Computed values

Task: estimate the PBEsol result for Sn3PbSeS3 [P4/mmm] (remark: doubtful: the cell and its end members may not have kept one structure).
Answer: energy of mixing from Sn3PbSe4 and Sn3PbS4 in the Pm-3m structure 12.32 meV/atom

Q: What does PBEsol give for the PtRu(100) surface [Pmn2$_1$, #31] (6.8 Å thin film)?
A: The work function is 5.01 eV.

Task: estimate the LDA result for Mg8S3O5 [C2].
Answer: calculated band gap 1.31 eV

Task: estimate the PBEsol result for a substitutional tungsten impurity at the molybdenum site (site 2 of 3) in MoTaN$_2$ [P$\bar{6}$, #174] (substitution level 1/9).
Answer: lattice constant a 5.138 Å, lattice constant c 5.735 Å, mean distance from the doped site to its 6 nearest neighbours 2.109 Å and change in volume per atom 0.063 %

Q: What does PBEsol give for a substitutional lead impurity at the gallium site in a sheet of GaInSeTe (substitution level 1/9) (remark: doubtful)?
A: The work function is 4.80 eV.

Q: What does PBE give for the NiCoB(010) surface [Ima2, #46] (5.0 Å thin film)?
A: The density of states within about 0.2 eV of the Fermi level is 1.073 states/eV per atom, the spin polarisation near the Fermi level is -38.00 % and the largest spin moment on one atom is 1.284 μB.

Task: estimate the LDA result for Bi$_7$SbTe$_{12}$ [R3m, #160].
Answer: volume 32.6 Å³/atom

Experimentally, AgCl (Fm-3m) has a band gap of 3.25 eV (indirect).
Q: What does HSE06@PBE give for rock-salt AgCl?
A: The calculated band gap is 2.36 eV.